Simulation summary

crystal  symmetry  method  result
CuBSi  P63/mmc  PBEsol  density 4.874 g/cm³; avg. NN distance rNN 2.184 Å; a 3.401 Å; length of lattice vector c 6.968 Å; average of the 12 shortest interatomic distances from the Cu site 2.625 Å
Al2CuIr  P3m1  SevenNet-0 (machine-learned potential)  cell volume per atom 14.4 Å³ per atom